Computed values

Calculations on the perovskite compound CaZrO3 ((111) film at +2% biaxial strain, space group P21/c, pseudocubic axes a ≤ b ≤ c) with PBEsol on r2SCAN+rVV10 geometries (remark: not checked against measurements) yield an average BEC of Ca along a of 2.45 e, a site-averaged b-axis Born effective charge of calcium of 2.45 e, a site-averaged BEC of Ca along c of 2.35 e, an average BEC of Zr along a of 5.86 e, a site-averaged b-axis Born effective charge of zirconium of 5.86 e and a site-averaged BEC of Zr along c of 5.73 e.